Task: estimate the r2SCAN + spin-orbit coupling result for RaZn(CO₃)F₂ (P6₃/m).
Answer: hole-band spin splitting 0.00 meV, valence-band spin-splitting coefficient α 0.00 eV Å, energy separation of the spin-split conduction bands 0.00 meV and SOC-induced spin-splitting parameter α (conduction band) 0.00 eV Å